First-principles data

[GGA-PBEsol] alpha-B6O, -1.5% strain applied along the [0001] axis: electron effective mass = 0.34 m₀
[GGA-PBEsol] AlCo2LiO4 (No. 12): volume = 8.4 Å^3/atom